Calculated properties

| Crystal | Symmetry | Case | Functional | Remark | Result |
|---|---|---|---|---|---|
| BaF6Te | #225 | - | SevenNet-0 (machine-learned potential) | - | lowest Γ-point phonon frequency excluding acoustic modes (imaginary reported as negative) -131.7 cm^-1 |
| GeTiV | #139 | uniaxial ε_[100] = +1%, ε_⊥ = 0 | r2SCAN+SOC | - | mean density of states in a window of roughly ±0.2 eV centred on E_F 0.529 states/eV per atom |
| Ag2CuO4Sb | #1 | - | SevenNet-0 (machine-learned potential) | - | compression modulus 62 GPa |
| CdGeK2S4 | #82 | - | LDA | - | electron band mass 0.31 m₀ |
| ordered In0.5Ga0.25Al0.25P0.75Sb0.25 | #8 | (001) biaxial strain, ε_∥ = +2%, ε_⊥ = 0 | HSE06 | - | average nearest-neighbor distance ⟨d_NN⟩ 2.508 Å; shortest bond length from Al to its first coordination sphere 2.442 Å; longest Al bond length in the first coordination shell 2.640 Å |
| Si7C | Pmm2 | -1.2% uniaxial strain along [010] | r²SCAN | - | lowest Γ-point phonon frequency excluding acoustic modes (imaginary reported as negative) 137.0 cm^-1 |
| Cs2MoO2S2 | #15 | biaxial ε_∥ = -3.6%, (001) plane | B1WC | - | computed bandgap energy 3.2 eV |
| AlBi3Ga3P | #25 | - | r2SCAN+D3(BJ) | doubtful: it includes the strain energy of another functional's geometry | formation energy from the elements -0.1 eV per atom |
| Cl5In2K3 | #139 | - | GGA-PBEsol | - | formation energy from the elements -1.5 eV per atom |
| AuCa2Ga3 | #8 | uniaxially strained by -0.8% along [001] | HSE06 | - | atomic volume 21 Å³/atom |
| Zr2CoSi2 | C2/m | -3% uniaxial strain along [100] | GGA-PBEsol | - | mean density of states in a window of roughly ±0.2 eV centred on E_F 0.644 states/eV per atom; strain energy 9.352 meV atom⁻¹; stress along the uniaxial loading direction (positive for tension) -6.485 GPa |
| MgSc2Se4 | #160 | - | GGA-PBEsol | - | C13 42.14 GPa; C33 81.25 GPa; C44 16.65 GPa; polycrystalline Poisson's ratio ν (Hill average) 0.396; longitudinal sound speed in the polycrystalline material 4.367 km/s; polycrystalline transverse sound velocity 1.809 km/s |